Simulation summary

According to DFT (r2SCAN), TiTaV2C4 (space group C2/m) has a mean density of states in a window of roughly ±0.2 eV centred on EF of 0.441 states/eV per atom.